At the HSE06 on r2SCAN geometries level, an In atom (bonded to 6 O at 2.07 to 2.33 Å) in amorphous InZnO_x (In/Zn = 5/1) (sample 1, generated by quenching, no defect introduced) (remark: such values missed their lab check, which had only other elements; a learned potential made the glass) shows a ¹¹⁵In NMR quadrupolar coupling parameter C_Q of 351 MHz.